First-principles data

formula & symmetry & system & method & remark & result & measured \\
\hline
K2NaGeOF5 & I4mm & +2.25% biaxial strain in the (110) plane & MACE-MPA-0+D3(BJ) (machine-learned potential) & - & energy difference ΔE with respect to the unstrained lattice 3.680 meV/atom; average in-plane stress (tensile positive) 1.708 GPa & - \\
Cu6ZnO8 & Fm-3m & -1% uniaxial strain along [111] & PBEsol & - & density of states N(E) averaged over approximately E$_F$ ± 0.4 eV 0.472 states/eV per atom; energy difference ΔE with respect to the unstrained lattice 0.352 meV/atom; longitudinal stress in uniaxial tension (+) or compression (−) -0.860 GPa & - \\
AlNiO$_6$Sc$_2$ & R3 & - & PBEsol & - & mean atomic volume 9.9 Å^3/atom & - \\
rhombohedral AuN4Sr8 & R-3m, rhombohedral & - & SCAN+rVV10 & doubtful: it includes the strain energy of another functional's geometry & E$_f$ -0.77 eV/atom & - \\
Nb3W2Mo3 & Immm & -2% biaxial strain in the (001) plane & r²SCAN & - & distance from Nb to its farthest first-shell neighbor 3.204 Å; out-of-plane strain ε$_⊥$ for the (001) orientation 1.839 % & - \\
Ga6AlN6Sb & R3m & - & r²SCAN & - & density of states N(E) averaged over approximately E$_F$ ± 0.4 eV 0.086 states/eV per atom & - \\
LuF$_3$ (lutetium fluoride) & Pm-3m & +2.4% uniaxial strain along [001], other dimensions held & WC & - & energy difference ΔE with respect to the unstrained lattice 7.197 meV/atom; longitudinal stress in uniaxial tension (+) or compression (−) 4.941 GPa & - \\
WSe$_2$ (tungsten diselenide) & P-6m2 & - & evGW@r2SCAN & - & computed minimum direct band gap 2.354 eV & WSe2 (2H, P63/mmc): smallest direct gap 1.78 eV (single crystal, 117 K, A exciton series limit, n = 2 to 5, thickness above 200 nm, exciton absorption series) \\